monoclinic CsGeSe2 in C2/m was studied in r²SCAN+rVV10, where its atomic volume equals 35.2 Å³ per atom.

Within r²SCAN, Zn3BeS4 in P-43m is found to have an atomic volume of 18.2 Å³ per atom.

monoclinic CsHgSb in C2/m was studied in r²SCAN+rVV10, where its atomic volume equals 44.8 Å³ per atom.

tetragonal ThBeB3 in P4/mbm was studied in GGA-PBEsol, where its atomic volume equals 11.7 Å³ per atom.